Calculations on the Si₂Cl₆* → SiCl₂SiCl₃* + Cl* step on a NiSi(111) slab with Ni/Si termination and 1.3 iPr-amd per nm² already adsorbed (1.54 nm² cell, iPr-amd: N,N'-diisopropylacetamidinate) with RPBE//rev-vdW-DF2 (remark: the clean surface's cell may differ in width) yield a ΔETS relative to the clean surface (gas-phase reference for both) of -0.21 eV.